formula, symmetry, method, ΔEf [eV per atom]
Li4CaB2O6, Pnnm, DFT-r2SCAN, -2.63
MgCu2SiSeS3, Cm, DFT-r2SCAN, -0.80